Computed values

F7 Na2 Ni1 V1 (110) in Imma
functional: r²SCAN
remark: may be polar
surface energy: 0.63 J/m2